Calculated properties

We ran G0W0 from r2SCAN + r2SCAN relaxation energies on cerium substituting for dysprosium in C-type dysprosium oxide (Wyckoff 8a site, 6-fold coordinated by O, mean neighbour distance 2.28 Å) (remark: less sure for a partly filled d or f shell; the host's gap may be too narrow; not converged with the cell's size; not checked against measurements) and found that its transition level ε(0/+1) measured from the VBM is 3.25 eV.
When the reaction Nb-O + H2S → Nb-SH + H-O of one molecule with one Nb-O bond in amorphous Nb2O5 (at one 2.01 Å bond picked as typical, with the attacked Nb bonded to 5 O, and the leaving O to 2 Nb at an angle of 141° to the bond) is calculated with r2SCAN on r2SCAN+rVV10 geometries (remark: barely checked against measurements; a learned potential made the glass; probably about 0.2 eV too low, to judge by coupled cluster on molecules; the search is unsure in glasses with a metal; the attacked bond doesn't fully break), the E(TS) − E(free molecule) − E(empty glass) is 1.39 eV.
When substitutional Pd at the Co site 4.3 Å below the Co/Si-terminated CoSi(100) surface is calculated with RPBE on rescaled rev-vdW-DF2 geometries (remark: the same calculation in rev-vdW-DF2 missed its lab check on pure metals; the clean slab may be magnetic), the Pd-on-Co substitutional formation energy E_form with chemical potentials from the elemental solids (Co ferromagnetic) is 0.71 eV.
When a missing nitrogen atom near the interface of Al₀.₅Ga₀.₅N coherently grown on GaN(0001) (Al₀.₅Ga₀.₅N side, 4.1 Å from interface 2, adjacent GaN (0001̄) with N polarity, 2 Al + 2 Ga bonded site) is calculated with TASK (remark: one site in one model; the same calculation in HSE06 missed its lab check), the thermodynamic charge transition level ε(+1/0) referenced to the GaN valence band maximum is 2.69 eV and the thermodynamic charge transition level ε(0/-1) referenced to the GaN valence band maximum is 3.00 eV.
We ran r2SCAN meta-GGA on an O atom (bonded to 2 In and 1 Ga; 2.89 Å from the defect) at an O vacancy (charge +2; the missing O was bonded to 4 In; nearest metals In at 2.2 Å, In at 2.5 Å, In at 2.6 Å, In at 2.7 Å and In at 3.1 Å) in amorphous In-Ga-Zn oxide (In:Ga:Zn = 3:1:1) (remark: such values missed their lab check; a learned potential made the glass) and found that its ¹⁷O QCC (C_Q) is 5.17 MHz and its asymmetry ηQ of the quadrupole coupling tensor is 0.58.
We ran r2SCAN meta-GGA on Ti-alloyed polar Pca2₁ Hf₀.₅Zr₀.₅O₂ with Ti on 12.5% of cation sites ((111) epitaxial film, biaxial strain of -2%, alloy modelled by one Hf₁₄Zr₁₄Ti₄O₆₄ SQS, spatially uniform switching where the spacer layers turn polar and the polar layers turn into spacers) (remark: not checked against measurements) and found that its activation barrier for ferroelectric switching is 36.2 meV per formula unit, its ΔE(reversed − initial), same dopant site occupancy is -0.8 meV per formula unit and its spontaneous polarization Ps (half the switched charge along c) is 56.5 μC cm⁻².
We ran HSE06 hybrid DFT on a vacant oxygen site complexed with boron substituting for silicon in zircon-type hafnium silicate (charge 0, spin 1/2, about Cs symmetry, nucleus: Hf with 7 O at 2.10 to 2.29 Å, 3.61 Å from the atom with the most spin) (remark: hardly checked against measurements for such a metal; the orbital term is left out, and may be large; the isotropic part lacks core polarization) and found that its hafnium-177 hyperfine interaction tensor eigenvalue closest to zero is 56.1 MHz, its hafnium-177 hyperfine interaction tensor eigenvalue with the middle absolute value is 65.0 MHz and its ¹⁷⁷Hf principal hyperfine coupling constant (largest in magnitude) is 87.8 MHz.
We ran PBEsol on HSE06 geometries on manganese substituting for lanthanum in hexagonal lanthanum oxide (charge -1, spin 5/2, about C3v symmetry, nucleus: La with 7 O at 2.39 to 2.73 Å, 5.83 Å from the atom with the most spin, mean of 3 alike) and found that its Voronoi spin population of the atom is 0.001 electrons.
We ran r2SCAN meta-GGA on interstitial O near SiO₂ on Si-strained Si₀.₇₅Ge₀.₂₅(001) (1.0 Å into the Si0.75Ge0.25 from interface 2, bonded to 2 Si at charge 0) (remark: one site in one model; shallow levels aren't counted) and found that its charge state stable throughout the band gap of Si₀.₇₅Ge₀.₂₅ is 0.00 e.
We ran a collision-limit estimate on CCSD(T)//PBE0-D3(BJ) with Lindemann falloff on the gas-phase reaction AlH2(Me-amd) → AlH2 + Me-amd (Me-amd: N,N'-dimethylacetamidinate) (remark: not checked against measurements; the program warned about an electronic state) and found that its log10(k_max / s⁻¹) at 300 °C in 100 Pa N₂, with k_max an upper bound on the rate constant is -26.4.
When an In atom (bonded to 6 O at 2.09 to 2.52 Å) in amorphous mixed oxide of indium, gallium and zinc in the atomic proportions 1:2:1 (defect-free quenched configuration #8) is calculated with HSE06 on r2SCAN geometries (remark: such values missed their lab check, which had only other elements; a learned potential made the glass), the ¹¹⁵In nuclear quadrupole coupling constant (C_Q) is 214 MHz.
We ran HSE06 ΔSCF on an O atom (bonded to 3 Al at 1.75 to 1.99 Å; 1.8 Å into the amorphous Al2O3 from the interface) in a stack of all-amorphous HfO₂-on-Al₂O₃ stack (remark: atoms' shifts narrowly missed their lab check; one small model of the interface) and found that its ΔBE(O 1s) vs. the amorphous Al₂O₃ interior mean is 0.17 eV.
When interstitial silicon complexed with substitutional bismuth in silicon-I (total spin moment of 0 μB in the +1 charge state and 1 μB in the 0 charge state, with a metastable structure in the 0 charge state) is calculated with HISS (remark: such barriers missed their lab check, and real ones can be far lower), the Eb (Marcus), electron capture, q = +1 is 0.08 eV.
When the band of the O-H stretch of OH bonded to two Hf (the lower in wavenumber of 2 such; one mode per cell) at the reacting site after the step O-H* + O-MoO2Cl* → (O)2MoO2* + HCl (earlier: MoO2Cl2 binds at O-H and loses Cl as HCl) on hydroxyl-covered monoclinic HfO₂(001) with 7.6 bridged OH groups per nm² (simulation cell of 1.1 nm²) is calculated with r2SCAN+rVV10 (remark: not checked against measurements; the product may have lower forms), the IR band intensity per simulation cell (electric field along the surface normal) is 8.3 km/mol.
We ran PBEsol on rescaled r2SCAN geometries on a pair of substitutional manganese atoms on the Mo sublattice of molybdenum (Mo) (Im3̄m) (108-site supercell, 2.78 Å apart, on lattice sites 2.73 Å apart, sharing no host neighbours, parallel moments) (remark: the same calculation in r2SCAN missed its lab check on indium's pairs in Cu and Ag; the functionals find different magnetic states) and found that its Eb (positive if bound) is 0.106 eV.
When Mg on Zr's site next to Ti on Zr's site in monoclinic ZrO2 (P21/c) (charge -1, spin 1/2, about C1 symmetry, nucleus: Zr with 7 O at 2.03 to 2.26 Å, 2.21 Å from the atom with the most spin) is calculated with PBEsol on HSE06 geometries (remark: this charge is never the stable one; the isotropic part is numerically unsure by about 3 MHz; the isotropic part lacks core polarization), the isotropic hyperfine parameter a for zirconium-91 is 8.34 MHz.
When F on O's site in amorphous InGaZnO4 of low density (5.53 g/cm³) (at an O site originally bonded to Ga at 1.86 Å, Zn at 1.96 Å, In at 2.11 Å) is calculated with HISS (remark: a learned potential made the glass; not checked against measurements; one site in one model), the Fermi level, counted upwards from the conduction band minimum, at which the ion takes two electrons and parts into a neutral O vacancy and a distant ion (charge +1) is 0.17 eV.
We ran r2SCAN+rVV10 on rev-vdW-DF2 geometries on an ordered monolayer of the alkyne C12H5F17 (R-C≡CH → RCC* + ½ H2, R = 1H,1H,2H,2H-perfluorodecyl) on bare Ni(111) substrate (2.4 × 10¹⁴ molecules/cm², 1 per cell) (remark: this kind of calculation missed its lab check; such changes were mostly too negative) and found that its WF shift vs. uncoated substrate is -0.70 eV.
When the gas-phase protolysis Ru(CH2CHCH2)2(cod) + HCOOH → Ru(CH2CHCH2)(HCOO)(cod) + CH3CHCH2 (cod: 1,5-cyclooctadiene) is calculated with transition-state theory with Eckart tunneling on PBE0-D3(BJ)//ωB97X-D3(BJ) (remark: the same calculation in ωB97M-V missed its lab check on rates; part of the path wasn't followed, so the barrier may be higher; a far lower saddle may exist), the log₁₀ of the rate coefficient in cm³ molecule⁻¹ s⁻¹ at 100 °C in the high-pressure limit is -20.1, the log₁₀ of the rate coefficient in cm³ molecule⁻¹ s⁻¹ at 200 °C in the high-pressure limit is -19.1, the log₁₀ of the rate coefficient in cm³ molecule⁻¹ s⁻¹ at 300 °C in the high-pressure limit is -18.3 and the log₁₀ of the rate coefficient in cm³ molecule⁻¹ s⁻¹ at 400 °C in the high-pressure limit is -17.7.
When a Si atom (bonded to 2 O at 1.66 to 1.73 Å and 1 C at 1.99 Å; 2.7 Å from the defect's centre; 1.4 Å into the amorphous SiO2 from the interface) at interstitial C (charge -1; spin moment 1 μB; 0.9 Å into the 4H-SiC from the interface) in a stack of SiO2 on 4H-SiC(1-100) is calculated with PBEsol ΔSCF on HSE06 geometries (remark: atoms' shifts narrowly missed their lab check; one small model of the interface; includes a wider rearrangement of the stack; atoms move off their sites; the frozen core made Si's shifts 12% too large in test molecules; includes this model's interface dipole), the initial-state Si 2p CLS vs. the mean line of the defect-free 4H-SiC interior is -1.28 eV and the Si 2p binding energy shift due to final-state effects, relative to the average inside the 4H-SiC with the defect absent is 0.11 eV.
When a vacant oxygen site complexed with silver substituting for zinc in wurtzite zinc oxide (P6₃mc) (charge 0, spin 1/2, about Cs symmetry, nucleus: Zn with 3 O at 1.94 to 1.95 Å, 2.77 Å from the atom with the most spin, mean of 2 alike) is calculated with DD-PBE0 on HSE06 geometries (remark: this charge is never the stable one; the isotropic part lacks core polarization), the a_iso(⁶⁷Zn) is 70.3 MHz and the axial hyperfine parameter b(⁶⁷Zn) (where A∥ = a + 2b) is 6.48 MHz.
When Al(CH₃CH(CH₂)CH₃)3Br* + TaBr₄* → Al(CH₃CH(CH₂)CH₃)2Br* + Ta(CH₃CH(CH₂)CH₃)Br₄* on the Al-terminated Al₃Ta(110) surface is calculated with r2SCAN+rVV10//rev-vdW-DF2 (remark: the same calculation in rev-vdW-DF2 missed its lab check; a much lower path may exist), the reaction barrier referenced to the separately adsorbed reactants is 1.86 eV.
When solid C15H30N3S6Sb (SMILES CCN(CC)C(=S)[S][Sb]([S]C(=S)N(CC)CC)[S]C(=S)N(CC)CC) (ordered representation of a disordered molecular crystal, in space group P21/c, primitive cell containing 4 formula units) is calculated with rev-vdW-DF2 (remark: this method missed its lab check on differences between like compounds; melting and decomposition are ignored; a very soft mode may overstate the entropy and pressure; this functional's sublimation energies depend on the pseudopotentials), the log₁₀[p_vap(25 °C)/Pa] is -15.4, the log₁₀[p_vap(275 °C)/Pa] is 0.7, the log₁₀[p_vap(325 °C)/Pa] is 2.3, the log₁₀[p_vap(375 °C)/Pa] is 3.6 and the sublimation point at 1 Torr is 593 K.
When a C atom (bonded to H and 2 C; one of 5 alike) of intact adsorbed aniline on a-Al₂O₃ (7.2 F/nm²) (coverage = 0.90/nm2) is calculated with HSE06 ΔSCF on r2SCAN+rVV10 geometries (remark: not checked against measurements; one small patch, and a learned potential made the glass; the surface is metastable, as it has a lower form; a bond of the surface opens), the core-level C 1s binding-energy shift relative to C bonded to H and 2 C in gaseous aniline, a mean over 5 such atoms is 0.99 eV.
We ran RPBE on r2SCAN geometries on vacancy-mediated yttrium diffusion in titanium diboride (TiB₂) (P6/mmm) (occupying the Ti lattice site, associated with a missing Ti atom) (remark: not checked against measurements; may not be converged with the cell's size) and found that its vacancy–solute binding energy, positive for attraction is -0.10 eV.
When a free-standing (101) film of 6 cation layers cut from rutile (P42/mnm) GeO2 (2×1 cell, with 2 HF taken up on each face per 46 Å² cell) is calculated with r2SCAN+rVV10 (remark: not checked against measurements; sensitive to the arrangement of H), the magnitude of the vacuum-level offset between the two faces is 0.00 eV and the ΔIP vs. bare film (bulk VBM reference, mean of both surfaces) is 0.39 eV.
When near-interface C_O plus H in an a-Al₂O₃/a-InGaZn₄O₇ stack (depth in a-InGaZn₄O₇ = 6.6 Å, relative to interface 1) is calculated with HSE06 hybrid DFT (remark: one site in one model; the passivant doesn't stay bonded at the defect; this method missed its lab check), the isotropic C1̄3 hyperfine coupling of the atom with the most spin at charge state 0 is 72.8 MHz.
When an O atom (bonded to 3 In and 1 Zn; 3.99 Å from the defect) at an O vacancy (charge 0; the missing O was bonded to 3 In and 1 Zn; nearest metals Zn at 1.8 Å, In at 1.8 Å, In at 2.5 Å, In at 2.7 Å and Zn at 3.8 Å) in amorphous In-Zn oxide (In:Zn = 2:1) is calculated with r2SCAN meta-GGA (remark: such values missed their lab check; a learned potential made the glass), the ¹⁷O QCC (C_Q) is 3.25 MHz and the asymmetry ηQ of the quadrupole coupling tensor is 0.83.
We ran DFT (PBEsol) on layered hexagonal (held flat) ZnO with Be on 25% of the cation sites (clamped to the wurtzite phase's (0001) plane at +1% biaxial strain, one quasi-random Zn36Be12O48 cell) (remark: not checked against measurements) and found that its unit-cell parameter a is 3.123 angstrom and its c is 4.936 angstrom.
When gaseous ZrH(iPr)3 (name: hydridotriisopropylzirconium) is calculated with G0W0@ωB97X-D3(BJ)//ωB97X-D3(BJ) (remark: not checked against measurements), the vertical ionization energy from occupied level 7 (counted from the HOMO, degenerate levels as one) is 13.6 eV, the vertical ionization energy from occupied level 8 (counted from the HOMO, degenerate levels as one) is 13.9 eV, the vertical ionization energy from occupied level 9 (counted from the HOMO, degenerate levels as one) is 14.2 eV, the vertical ionization energy from occupied level 10 (counted from the HOMO, degenerate levels as one) is 14.7 eV, the vertical ionization energy from occupied level 11 (counted from the HOMO, degenerate levels as one) is 15.4 eV and the vertical ionization energy from occupied level 12 (counted from the HOMO, degenerate levels as one) is 15.7 eV.
We ran PBE0-D3(BJ)//ωB97X-D3(BJ) on the homogeneous gas reaction WOF₄ + HCOOH → W(HCOO)(OH)F₄ (addition route) (remark: not checked against measurements; a species has a lower isomer) and found that its enthalpy change from reactants to products at 298 K is 6.1 kJ mol⁻¹.
When substitutional germanium in cobalt (Co) (Fm3̄m) is calculated with RPBE, the local magnetic moment on the solute atom is -0.1 μ_B and the defect-induced change in total magnetic moment is -3.1 μ_B.